Task: estimate the DFT-PBEsol result for a substitutional Cr impurity at the Nb site in NbTaC2 (P-6m2, #187) (sublattice concentration 1/8).
Answer: density of states within about 0.4 eV of the Fermi level 0.442 states/eV per atom, spin polarisation near the Fermi level 2.22 % and largest spin moment on one atom 0.308 μB

Q: What does DFT (r2SCAN) give for Co5Rh3Ru2 (P3m1, #156)?
A: The density of states within about 0.4 eV of the Fermi level is 0.978 states/eV per atom, the spin polarisation near the Fermi level is -24.80 % and the largest spin moment on one atom is 2.064 μB.

Task: estimate the hybrid DFT (HSE06) result for a neutral Ag-on-Au antisite (site 1 of 3) in Sr2Au4AgGa3 (C222) (30-atom cell).
Answer: density of states within about 0.4 eV of the Fermi level 0.363 states/eV per atom

Task: estimate the DFT-PBEsol result for a neutral N vacancy (site 1 of 2) in Hf3NbMo2N6 (R3) (48-atom cell).
Answer: density of states within about 0.4 eV of the Fermi level 0.314 states/eV per atom

Q: What does optB88-vdW give for a neutral interstitial H atom in ZrHfAs2S2 (C2, #5) (30-site supercell)?
A: The density of states within about 0.4 eV of the Fermi level is 0.136 states/eV per atom.

Task: estimate the DFT (r2SCAN) result for MoTi5Se8 (P-1, #2) (close dopant pair).
Answer: density of states within about 0.4 eV of the Fermi level 0.583 states/eV per atom and interaction energy of the pair (negative for attraction) -0.051 eV

Q: What does DFT (r2SCAN) give for a substitutional Ni impurity at the Co site in Co4Zr3Ge4 (C2/m, #12) (sublattice concentration 1/12)?
A: The density of states within about 0.4 eV of the Fermi level is 0.659 states/eV per atom.

Task: estimate the r²SCAN+SOC result for a neutral Sr-site vacancy in CaSr2Ba8 (P-1, #2) (33-site supercell).
Answer: density of states within about 0.4 eV of the Fermi level 1.525 states/eV per atom

Task: estimate the hybrid DFT (HSE06) result for a substitutional Si impurity at the C site in GaTi2C (R3m, #160) (sublattice concentration 1/7).
Answer: density of states within about 0.4 eV of the Fermi level 0.256 states/eV per atom

Task: estimate the MS1 result for a substitutional B impurity at the C site (next to 2 Hf and 4 Ta) in Ta4HfC5 (I4/m, #87) (sublattice concentration 1/15).
Answer: density of states within about 0.4 eV of the Fermi level 0.287 states/eV per atom

Q: What does BEEF-vdW give for a substitutional Te impurity at the P site (4-fold site) in Pd4Sr2P3 (I-4m2, #119) (sublattice concentration 1/15)?
A: The density of states within about 0.4 eV of the Fermi level is 0.403 states/eV per atom.

Task: estimate the TASK result for a substitutional Ta impurity at the Zr site in Bi2FeZr3Hf3 (P-62m, #189) (with 16.7% tantalum).
Answer: density of states within about 0.4 eV of the Fermi level 0.661 states/eV per atom